{"formula": "Chevrel-phase Mo₆TlSe₈", "case": "r2SCAN structure", "xc": "DFT (PBEsol)", "ballistic conductance per area (across the (0001) plane) [×10¹⁵ S/m²]": 0.181, "ballistic conductance per area (across the (10-10) plane) [×10¹⁵ S/m²]": 0.165, "ballistic conductance per area (across the (11-20) plane) [×10¹⁵ S/m²]": 0.164, "ballistic conductance per area (across the (10-11) plane) [×10¹⁵ S/m²]": 0.164}
{"formula": "Ru_6 cluster on a 1T-PtSe₂ monolayer", "case": "lowest form found, unreacted with the surface", "xc": "rev-vdW-DF2", "remark": "the same calculation in r2SCAN+rVV10 missed its lab check; rests on an intact structure that is metastable against reacting with the surface", "binding energy per atom against isolated adatoms (positive if bound) [eV]": 1.24, "energy to detach one atom as an isolated adatom [eV]": 2.47, "energy per atom relative to the bulk metal [eV]": 2.42, "binding energy per atom against free atoms (positive if bound) [eV]": 4.74}
{"formula": "Pt interstitial in a-Ta₅₀Si₂₀N₃₀", "case": "relaxed from the largest voids, mean over sites", "xc": "PBEsol on r2SCAN geometries", "remark": "the same calculation in r2SCAN missed its lab check; a learned potential made the glass; the glass settled further at some sites; single hops understate the barrier to diffusion", "barrier of the easiest single hop [eV]": 1.32, "solution energy at the easiest hop's saddle (against bulk Pt) [eV]": 0.87}
{"formula": "amorphous mixed oxide of indium, gallium and zinc in the atomic proportions 2:1:3", "case": "In atom (bonded to 5 O; 3.41 Å from the defect) at interstitial H (charge -1; as H on metal; nearest metals Ga at 1.7 Å, Zn at 2.0 Å, Zn at 2.4 Å, Zn at 2.8 Å and Zn at 3.2 Å)", "xc": "LAK on r2SCAN geometries", "remark": "such values missed their lab check, which had only other elements; a learned potential made the glass; usually not the lowest form at this charge", "quadrupole coupling C_Q of ¹¹⁵In [MHz]": 205}
{"formula": "a-SiCN:H with 39 at.% H (modeled as Si₃₆N₂₂C₂₈H₅₄)", "case": "one CO2 molecule, at one cell's bottleneck, in a ring of 12 Si, 5 C and 7 N atoms, centred 1.79 Å from the nearest atom of the undisturbed glass, closest contact O to H 1.99 Å", "xc": "PBE0-D3(BJ) on r2SCAN+rVV10 geometries", "remark": "not checked against measurements; the glass is a bond-switching model; for the intact gas, which may also react with the glass", "barrier to permeation (highest point of the easiest path through the glass, relative to the free gas) [eV]": 1.13, "barrier to diffusion (highest point of the easiest path through the glass, relative to the lowest site) [eV]": 1.67}
{"formula": "H at an interstitial site in low-density amorphous InGaZnO₄, ρ = 5.24 g cm⁻³", "case": "mean over 3 sites with 1 In + 2 Zn around the hydroxyl's O", "xc": "hybrid DFT (HSE06)", "remark": "a learned potential made the glass; not checked against measurements", "lowest single-hop barrier (charge +1, the proton moves to another O) [eV]": 0.65}
{"formula": "the aqueous equilibrium [MnF(H2O)5]⁺ + F⁻ ⇌ [MnF2(H2O)4] + H2O", "xc": "ωB97M-V/SMD//B3LYP-D4 with no outer waters", "remark": "this method missed its lab check; the method's mean absolute error on like measurements is 8.1 log units", "log10 of the binding constant at 25 °C": 10.6, "standard Gibbs energy of reaction at 25 °C [kJ/mol]": -60.7}
{"formula": "intermediate in the aqueous cleavage of the Si-N bond of Si(OH)3-NH2 (a cluster model of silicon nitride) by HF with acetic acid", "case": "3 further explicit waters, etchant at 1 mol/L, its parts already together, associative path; at this point: adduct", "xc": "ωB97M-V/SMD//B3LYP-D4", "Si-N Wiberg bond order (bond to the leaving group)": 0.44, "intrinsic atomic orbital charge on the central Si [e]": 1.91, "intrinsic atomic orbital charge on the leaving N [e]": -0.77, "Si-F Wiberg bond order (new bond)": 0.51}
{"formula": "surface step CH₃NC* + O* → CH₂NC* + OH* on the (110) face of tungsten", "xc": "r2SCAN+rVV10//rev-vdW-DF2", "remark": "the same calculation in rev-vdW-DF2 missed its lab check", "activation barrier from the separately adsorbed reactants [eV]": 1.95}
{"formula": "amorphous mixed oxide of indium, gallium and zinc in the atomic proportions 1:1:2", "case": "O atom (neighbours Ga at 1.88 Å (which has 5 O), In at 2.04 Å (5 O), In at 2.18 Å (4 O); 3.87 Å from the defect) at an O vacancy holding one H (charge -1; as H on metal; the missing O was bonded to 1 In, 1 Ga and 2 Zn; nearest metals In at 1.7 Å, In at 2.1 Å, Zn at 2.2 Å, Ga at 2.7 Å and Zn at 3.2 Å)", "xc": "r2SCAN ΔSCF", "remark": "not checked against measurements; a learned potential made the glass; metals trap two of the electrons, and in HSE06 such forms are almost never as stable as charge +1; includes a lasting rearrangement of the glass; without the cell's charged background, about 0.2 eV higher per unit of positive charge", "core-level O 1s binding-energy shift (relative to its element's mean in the defect-free film) [eV]": -0.46}
{"formula": "(0001) surface of ruthenium carrying 4.0 F per nm² on the terrace", "case": "etch step *RuOF2 + *F → RuOF3(g) (the Ru is an adatom, and takes F from the terrace), 1.01 nm² cell", "xc": "r2SCAN+rVV10", "remark": "other bonds change too", "Ru-F distance at the transition state (a bond that the reaction forms) [Å]": 2.44, "Ru-F distance at the transition state (a bond that the reaction breaks, shortest of 3) [Å]": 1.99, "Ru-F distance at the transition state (a bond that the reaction breaks, longest of 3) [Å]": 3.71, "lower bound on the transition state's imaginary frequency [cm-1]": 110}
{"formula": "SiO₂ with an underlying Si₃N₄ layer", "case": "Si atom (bonded to 1 N at 1.61 Å and 3 O at 1.62 to 1.83 Å; 1.7 Å from the defect's centre; 1.5 Å into the amorphous SiO2 from the interface) at an O vacancy (charge 0; 1.4 Å into the amorphous SiO2 from the interface) in a stack", "xc": "PBEsol ΔSCF on HSE06 geometries", "remark": "atoms' shifts narrowly missed their lab check; one small model of the interface; atoms move off their sites; the frozen core made Si's shifts 12% too large in test molecules", "core-level Si 2p binding-energy shift (relative to the same atom without the defect) [eV]": -0.43, "initial-state part of the Si 2p shift (relative to the same atom without the defect) [eV]": -0.36, "final-state (screening) part of the Si 2p shift (relative to the same atom without the defect) [eV]": -0.07}
{"formula": "reaction SnH₃I(g) + e⁻ → SnH₂I(g) + H⁻(g)", "xc": "r2SCAN-D4//ωB97X-D3(BJ)", "remark": "not checked against measurements", "thermochemical threshold energy at 0 K [eV]": 2.27}
{"formula": "NH₃* dissociation to NH₂* + H* on N/Rh(111) with 6.0 N atoms/nm²", "case": "1.01 nm² cell", "xc": "harmonic transition-state theory on rev-vdW-DF2", "remark": "this method missed its lab check on clean surfaces' barriers; the layer rearranges into a lower form than its reference; the layer has a lower arrangement that the search missed", "log10 of the backward rate constant in s⁻¹ (300 °C, per site at unit coverages)": 5.6}
{"formula": "SiO₂ on fully strained Si₀.₇₅Ge₀.₂₅(001) (a∥ = a_Si)", "case": "Si dangling bond (backed by two Si and one Ge, a centre of the Pb family) near the interface, 0.9 Å into the Si0.75Ge0.25 from interface 1, total charge 0, reaction: Si-H + HF → Si-F + H2", "xc": "HSE06 + transition-state theory with a kT/h prefactor", "remark": "one path at one site in one model; not checked against measurements", "log10 of the zero-point-corrected forward rate per second (at 125 °C)": -5.8, "log10 of the zero-point-corrected forward rate per second (at 400 °C)": 2.1}
{"formula": "dissociation of adsorbed CH₃CCC(CH₃)O into adsorbed CH₃CCCCH₃ and O on the Al/Rh-terminated RhAl(110) surface", "xc": "optB88-vdW//rev-vdW-DF2", "remark": "not checked against measurements", "reaction energy (each species adsorbed separately) [eV]": 0.08}
{"formula": "additional N atom in a-MoN", "case": "in one cell, at the most stable site, with nearby atoms Mo 1.92, Mo 1.93, Mo 2.26 Å away", "xc": "DFT (r2SCAN)", "remark": "a most stable site has a host atom moved to another place, and a lower one may have been missed; a learned potential made the glass", "Bader charge of N [e]": -1.21, "rough partial volume of N [Å³]": 3.1, "largest displacement of a host atom (one of N) [Å]": 3.00}
{"formula": "krypton–lanthanum neutral-atom pair in isolation", "case": "lowest electronic state found, relative to the separate atoms", "xc": "scalar-relativistic PBE0", "remark": "not checked against measurements", "interaction energy (0.8 Å apart) [eV]": 591.1, "interaction energy (0.9 Å apart) [eV]": 379.2, "interaction energy (1 Å apart) [eV]": 255.1, "interaction energy (1.1 Å apart) [eV]": 176.5, "interaction energy (1.2 Å apart) [eV]": 124.0, "interaction energy (1.3 Å apart) [eV]": 87.24}
{"formula": "a 6-atom Pt cluster on Ir(111)", "case": "lowest heaped or upright form", "xc": "r2SCAN+rVV10", "shortest Pt-Pt distance within the cluster [Å]": 2.55, "shortest distance to a surface Ir atom [Å]": 2.53, "net Bader charge on the cluster [e]": -0.60, "net Hirshfeld spin moment on the cluster [μB]": 0.0, "adhesion energy against the free cluster frozen in this shape (positive if bound) [eV]": 15.03}
{"formula": "amorphous GaZnO_x (Ga/Zn = 1/2)", "case": "O atom (neighbours Ga at 1.85 Å (which has 3 O), Ga at 1.86 Å (4 O), Ga at 1.94 Å (4 O); 1.86 Å from the defect) at an O vacancy (charge +1; the missing O was bonded to 3 Ga; nearest metals Ga at 1.6 Å, Ga at 1.9 Å, Ga at 2.4 Å, Zn at 3.5 Å and Zn at 3.7 Å)", "xc": "LAK on r2SCAN geometries", "remark": "not checked against measurements; a learned potential made the glass; this form is never the stable one in HSE06", "isotropic ¹⁷O hyperfine coupling [MHz]": -77.0, "principal ¹⁷O hyperfine value (smallest in size) [MHz]": -64.0, "principal ¹⁷O hyperfine value (middle in size) [MHz]": -65.0, "principal ¹⁷O hyperfine value (largest in size) [MHz]": -103}
{"formula": "ReF₆/Cu(111), clean surface", "case": "coverage 1.14 per nm², intact", "xc": "r2SCAN+rVV10", "net Bader charge on the adsorbate [e]": -1.02, "work function change on adsorption [eV]": 1.46, "magnitude of the adsorbate's Hirshfeld spin moment [μB]": 2.18}
{"formula": "Sn₂Nb", "sg": "Fddd, no. 70", "case": "r2SCAN structure, axes a < b < c", "xc": "r2SCAN+SOC + Boltzmann transport with a constant mean free path", "remark": "the same calculation in r2SCAN missed its lab check; a component's sign depends on the scattering that is assumed", "ordinary weak-field Hall coefficient at 295 K (negative if electron-like) (field along a) [×10⁻¹⁰ m³/C]": -2.03, "ordinary weak-field Hall coefficient at 295 K (negative if electron-like) (field along b) [×10⁻¹⁰ m³/C]": 4.09, "ordinary weak-field Hall coefficient at 295 K (negative if electron-like) (field along c) [×10⁻¹⁰ m³/C]": -0.191, "ordinary weak-field Hall coefficient at 295 K (negative if electron-like) (averaged over directions) [×10⁻¹⁰ m³/C]": 0.622}
{"formula": "monoclinic HfO2", "sg": "P21/c", "case": "interstitial Ti, charge -1, spin 1/2, about C1 symmetry, nucleus: Hf with 7 O at 2.03 to 2.27 Å, 5.09 Å from the atom with the most spin", "xc": "hybrid DFT (HSE06)", "net spin on the atom (in its Voronoi cell) [electrons]": 0.007, "net d spin on the atom (in its PAW sphere) [electrons]": 0.006}
{"formula": "monoclinic ZrO2", "sg": "P21/c", "case": "N on O's site next to a vacancy of O, in its lowest form at each charge", "xc": "DFT (r2SCAN)", "remark": "not checked against measurements", "lowest principal value of the elastic dipole (positive if it expands the crystal) (charge -1, Fermi level at the valence band top) [eV]": -0.8, "middle principal value of the elastic dipole (positive if it expands the crystal) (charge -1, Fermi level at the valence band top) [eV]": 0.2, "highest principal value of the elastic dipole (positive if it expands the crystal) (charge -1, Fermi level at the valence band top) [eV]": 5.7}
{"formula": "Zr3Te", "sg": "I-4", "case": "r2SCAN structure", "xc": "PBEsol + Boltzmann transport with a constant mean free path", "remark": "the same calculation in r2SCAN missed its lab check", "ordinary weak-field Hall coefficient at 295 K (negative if electron-like) (field along a) [×10⁻¹⁰ m³/C]": -6.33, "ordinary weak-field Hall coefficient at 295 K (negative if electron-like) (field along c) [×10⁻¹⁰ m³/C]": 4.71, "ordinary weak-field Hall coefficient at 295 K (negative if electron-like) (averaged over directions) [×10⁻¹⁰ m³/C]": -2.65}
{"formula": "short-circuited Pt/PbTiO₃/Pt heterostructure (tetragonal P4mm film, all layers (001)-oriented)", "case": "17 cation planes thick, ending in PbO, fcc Pt strained to fit the film, single domain, with Ba in place of all the outermost cations at its top interface, polarized toward the top interface, planes counted from the interface that the polarization points away from", "xc": "r2SCAN+rVV10", "remark": "not checked against measurements", "density of states at the Fermi level in cation plane 7 [per eV per cation]": 6.1e-06, "density of states at the Fermi level in cation plane 8 [per eV per cation]": 7.7e-06, "density of states at the Fermi level in cation plane 9 [per eV per cation]": 4.4e-07, "density of states at the Fermi level in cation plane 10 [per eV per cation]": 2.8e-06, "density of states at the Fermi level in cation plane 11 [per eV per cation]": 1.1e-06, "density of states at the Fermi level in cation plane 12 [per eV per cation]": 2.9e-05}
{"formula": "carborundum (SiC)", "sg": "P6₃mc, no. 186", "case": "90° basal-plane Shockley partial, 4H polytype, Burgers vector 1/3⟨1-100⟩, line along ⟨11-20⟩, glide plane (0001), core structure: glide set, with the double-period reconstruction, dipole array with cores 19 Å apart", "xc": "dielectric-dependent r2SCAN hybrid on r2SCAN geometries", "remark": "the same calculation in HSE06 missed its lab check", "highest filled level above the bulk valence band (over both cores, with a bulk gap of 3.51 eV) [eV]": 0.51, "lowest empty level above the bulk valence band (over both cores, with a bulk gap of 3.51 eV) [eV]": 3.28}
{"formula": "RuCp2 adsorbed on amorphous Al2O3 with 7.2 F per nm²", "case": "coverage 0.90 per nm², intact", "xc": "HSE06-D3//r2SCAN+rVV10", "remark": "not checked against measurements; one small patch, and a learned potential made the glass; the surface is metastable, as it has a lower form", "adsorption energy (negative if bound) [eV]": -1.06}
{"formula": "α-cristobalite SiO₂(101) surface with 2.4 OSi(CH3)3 and 2.4 OH groups per nm²", "case": "C atom (in a molecule with no bond to the surface; bonded to 2 O and C) of intact adsorbed acetic acid, coverage 0.61 per nm²", "xc": "HSE06 ΔSCF on r2SCAN+rVV10 geometries", "remark": "not checked against measurements; one of several forms of this termination; at best metastable, as a reacted form is lower; less sure, as electrons probably drifted into a level that the hole pulls down", "core-level C 1s binding-energy shift (relative to C bonded to 2 O and C in gaseous AcOH) [eV]": -1.01}
{"formula": "SnRhZr", "sg": "P6̄2m, no. 189", "case": "r2SCAN structure", "xc": "LAK + Boltzmann transport with a constant mean free path", "remark": "the same calculation in r2SCAN missed its lab check; so anisotropic that a polycrystal's value can lie far from the mean; numerically unsure, as it hardly conducts in one direction", "ordinary weak-field Hall coefficient at 295 K (negative if electron-like) (field along a) [×10⁻¹⁰ m³/C]": 17.1, "ordinary weak-field Hall coefficient at 295 K (negative if electron-like) (field along c) [×10⁻¹⁰ m³/C]": 32.5, "ordinary weak-field Hall coefficient at 295 K (negative if electron-like) (averaged over directions) [×10⁻¹⁰ m³/C]": 22.2}
{"formula": "polar orthorhombic (Pca21) ZrO2 with Be on 6.25% of the cation sites and compensating vacancies on 3.12% of the O sites", "case": "stress-free, one quasi-random Zr30Be2O62 cell", "xc": "r2SCAN+rVV10", "mean Born effective charge of Be [e]": 1.94, "mean Born effective charge of Zr [e]": 5.30, "mean Born effective charge of O [e]": -2.63}
{"formula": "OH-terminated a-WO₃ (4.1 OH/nm²) as a model for tungsten native oxide", "case": "MoCl5 adsorbed on a full inhibitor layer of (dimethylamino)trimethylsilane (bound by SiMe3(NMe2) + H* → SiC3H9* + C2H7N; 2.7 per nm²), less one molecule per cell,, 1.46 nm² cell", "xc": "r2SCAN+rVV10", "remark": "not checked against measurements; one patch of a glass that a learned potential made", "molecular adsorption energy (negative if bound) [eV]": -0.89}